crystal, case, method, remark, result
non-crystalline Si3N4 functionalized with NH2 at 4.3 groups/nm² and NH at 4.3 groups/nm², "surface Si atom (bonded to 3 N, and to O of the adsorbate; 2.3 Å below the adsorbate-free surface's top heavy atom) beside reacted RuCpEt(CO)2 (inserted into a surface Si-N bond), at a coverage of 0.86/nm²", r²SCAN on r²SCAN+rVV10 geometries, "one small patch, and a learned potential made the glass; the surface is metastable, as it has a lower form; other products may be lower", Bader charge on Si in the ground state 3.10 e; q_Bader(Si) with the core hole (hole charge included) 3.13 e
(101)-oriented α-cristobalite SiO2 with a single-silanol surface concentration of 4.9 × 10¹⁴ cm⁻², "Si atom (in H5HfO3Si; bonded to 3 H and O) of the adsorbed product of the step Hf-O-H* + SiH3(NiPr2) → Hf-O-SiH3* + HNiPr2 (earlier: HfCl4 binds at O-H and loses Cl as HCl, then H2O replaces the grafted group's Cl with OH, releasing HCl (three times)), at a coverage of 0.61/nm²", r²SCAN on r²SCAN+rVV10 geometries, the product may have lower forms, Bader charge on Si in the ground state 2.78 e; q_Bader(Si) with the core hole (hole charge included) 2.20 e; increase in the adsorbate's Bader electron population with the core hole (an overestimate of the charge transfer) 0.10
bare Si(100) in the p(2×2) buckled-dimer reconstruction, "surface Si atom (bonded to 3 Si, and to B of the adsorbate; 0.3 Å below the adsorbate-free surface's top heavy atom) beside reacted BF3 (split into BF2 (on Si) and F (on Si)), at a coverage of 0.85/nm²", r²SCAN on r²SCAN+rVV10 geometries, other products may be lower, Bader charge on Si in the ground state 0.53 e; q_Bader(Si) with the core hole (hole charge included) -1.17 e